Computed values

When an O atom (bonded to H and C, and to Ti of the surface; donating an H bond to Cl) of intact adsorbed EtOH on chlorinated rutile TiO2(110), with 2.6 terminal Cl and 2.6 bridging Cl per nm² (adsorption density 0.87 nm⁻²) is calculated with r2SCAN on r2SCAN+rVV10 geometries, the initial-state Bader charge of O (no core hole) is -1.22 e, the Bader atomic charge q(O) in the core-hole final state, hole charge counted is -0.76 e and the core-hole-induced increase in the adsorbate's Bader electron count (overestimates CT) is 0.23.
When an O atom (in HO2; bonded to O, and to 3 La of the surface) of the adsorbed product of the step OH* + H2O2 → OOH* + H2O on hydroxylated hexagonal La2O3(0001) surface at a coverage of 10.0 OH nm⁻² (adsorption density 0.83 nm⁻²) is calculated with r2SCAN on r2SCAN+rVV10 geometries (remark: one of several forms of this termination; the surface is metastable, as it has a lower form; the product may have lower forms; a little less sure, as it converged slowly), the Bader atomic charge q(O) in the core-hole final state, hole charge counted is -0.36 e and the core-hole-induced increase in the adsorbate's Bader electron count (overestimates CT) is 0.32.
We ran r²SCAN on the (Sn_Si + K_i) complex in low quartz (silicon(IV) oxide) (charge +1, atom: O with 1 Si at 1.62 Å, 1 Sn at 1.94 Å and 1 K at 2.85 Å, 1.9 Å from the defect) and found that its ground-state partial charge on oxygen from Bader analysis is -1.45 e and its change in O Bader charge relative to the perfect crystal is 0.17 e.
When the (Ca_Hf + Si_Hf) complex in monoclinic hafnium(IV) oxide [P2_1/c] (charge -2, atom: O with 1 Si at 1.62 Å, 1 Hf at 2.01 Å and 1 Ca at 2.30 Å, 1.6 Å from the defect) is calculated with r²SCAN, the ground-state partial charge on oxygen from Bader analysis is -1.49 e and the change in O Bader charge relative to the perfect crystal is -0.20 e.
We ran r²SCAN on the (C_O + H_i) complex in monoclinic zirconium(IV) oxide [P2_1/c] (charge +3, on the O site with 3 Zr at 2.05 to 2.16 Å, atom: O with 1 C at 1.46 Å and 3 Zr at 2.17 to 2.30 Å, 1.5 Å from the defect) and found that its ground-state partial charge on oxygen from Bader analysis is -1.22 e and its change in O Bader charge relative to the perfect crystal is 0.08 e.
When a surface O atom (bonded to 2 Al, and to Al of the adsorbate; level with the adsorbate-free surface's top heavy atom; one of 2 alike) beside the adsorbed product of the step O-H* + O-AlEt2* → (O)2AlEt* + C2H6 (earlier: AlEt3 monomer binds at O-H and loses Et as C2H6) on hydroxylated α-Al2O3(0001), with 15.3 bridging OH per nm² (coverage 0.73 per nm²) is calculated with r2SCAN on r2SCAN+rVV10 geometries (remark: the product may have lower forms), the initial-state Bader charge of O (no core hole) is -1.65 e, the Bader atomic charge q(O) in the core-hole final state, hole charge counted is -0.93 e and the difference between the highest and lowest initial-state O 1s shifts of like atoms is 0.13 eV.
When La on Hf's site next to W on Hf's site in HfZrO4 [Pc] (polar orthorhombic phase, Hf and Zr in alternate (001) planes, charge +1) is calculated with r²SCAN, the net atomic charge from Bader analysis for one O atom 3.2 Å from the center of the defect is -1.25 e, the Bader charge of one O atom 3.7 Å from the defect center (lower value of the 2 types at that distance) is -1.34 e, the Bader charge on a single O atom at 3.7 Å from the defect centre, the higher of 2 distinct values there is -1.23 e, the net atomic charge from Bader analysis for one O atom 3.9 Å from the center of the defect is -1.31 e, the net atomic charge from Bader analysis for one O atom 4.0 Å from the center of the defect is -1.32 e and the net atomic charge from Bader analysis for one O atom 4.1 Å from the center of the defect is -1.33 e.
We ran r²SCAN on Ti on Ga's site next to interstitial O in beta-Ga2O3 [C2/m] (charge -1, on the Ga site with 6 O at 1.94 to 2.07 Å, atom: O with 1 Ti at 1.91 Å, 2 Ga at 1.93 Å and 4 O at 2.22 to 2.48 Å, part of the defect) and found that its ground-state partial charge on oxygen from Bader analysis is -1.19 e.